First-principles data

## Ho1 Li1 Se2 in R$\bar{3}$m, no. 166, (0001) slab
r2SCAN results
adsorption energy of intact H$_2$ (r²SCAN): -0.09 eV